First-principles data

At the RPBE//rev-vdW-DF2 level, H2O(ads) → OH(ads) + H(ads) on acetylacetonate-covered Rh(211) (1.7 ligands/nm²) (1.78 nm² cell, acac: acetylacetonate) (remark: not checked against measurements) shows a ΔEr (each adsorbed species calculated separately) of -0.16 eV.

At the HSE06-D3(BJ)//r2SCAN+rVV10 with a CCSD(T) cluster correction level, the etch step Cl(g) → Cl (on its neighbour Si), with the surface's Si-Si parted (the first reaction of Cl• near the Si-Si dimer bond of (*O)(*Si)(*SiCl)SiCl; O inserted in one of its back bonds) on Si(100)-(2×1):Cl with one Cl on each dimer atom (1.18 nm² cell) (remark: not checked against measurements; without the halogen atom's spin-orbit coupling) shows a reaction energy relative to the separated reactants of -1.20 eV.

At the rev-vdW-DF2 level, the decomposition of surface-bound CH2CC(O)O to surface-bound CHCC(O)O and hydrogen adatom on Ir(100) (remark: not checked against measurements) shows a ΔEr (each adsorbed species calculated separately) of -0.19 eV.

According to RPBE//rev-vdW-DF2, the CH3C–H bond-breaking step CH3CH* → CH3C* + H* on Al-terminated D023-ZrAl3(110) (remark: not checked against measurements) has a ΔEr (each adsorbed species calculated separately) of 0.73 eV.

According to optB88-vdW//rev-vdW-DF2, the CH2CN* fragmentation step giving CH2* + CN* on a HfN(100) slab with an Hf/N mixed termination (remark: not checked against measurements) has a ΔEr (each adsorbed species calculated separately) of 0.63 eV.